crystal & space group & system & method & remark & result & observed \\
\hline
Al2CuCoRh2Ti2 & P-4m2, tetragonal & Ni-for-Co substitution, 1-in-4 replacement & r2SCAN & - & lattice parameter a 4.250 Å; lattice constant c 6.024 Å; mean dopant–neighbour distance over the 8 closest atoms 2.610 Å; relative change in volume per atom 0.126 % & - \\
Bi2Ba5P & P-1, triclinic & neutral Bi-on-P antisite, supercell size: 32 atoms & rev-vdW-DF2 & - & mean density of states in a window of roughly ±0.4 eV centred on EF 0.574 states/eV per atom & - \\
Ag2Te2S & C2/m, monoclinic & - & vdW-DF2 & doubtful: it includes the strain energy of another functional's geometry & formation energy from the elements 0.1 eV/atom & - \\
NiPtSb4(110) surface & P2/m, monoclinic & 9.5 Å slab & WC & - & mean density of states in a window of roughly ±0.2 eV centred on EF 0.358 states/eV per atom & - \\
AgGaSe2 & P-4m2 & Cd substituting for Ga, 1 in 8 & r2SCAN & - & calculated largest eigenvalue gap in the neighborhood of the Fermi level 0.422 eV; calculated energy gap between occupied and unoccupied states 0.000 eV & undoped AgGaSe2 (chalcopyrite, I-42d): band gap 1.8 eV (298 K, direct) \\
Cu2ZrF8 & I422 & - & HISS & - & net spin moment 0.2 μB/atom & - \\
Al5Ga3P4As4 & R3m, rhombohedral & - & mTASK & - & calculated largest eigenvalue gap in the neighborhood of the Fermi level 2.115 eV; calculated energy gap between occupied and unoccupied states 2.115 eV & - \\
Al3GaN2P2(11-20) surface & P3m1, trigonal & 5.2 Å slab & HISS & - & calculated minimum direct energy gap 2.719 eV & - \\